crystal	symmetry	method	unit-cell parameter a [Å]	lattice parameter c [Å]	density [g/cm³]	mean distance to the closest neighbouring atom [Å]
rhombohedral CaHfO3	R3c	DFT-PBEsol	5.606	14.19	6.877	2.094
hexagonal Zr4AuGaN2	P-6m2	DFT-r2SCAN	3.287	13.95	8.390	2.437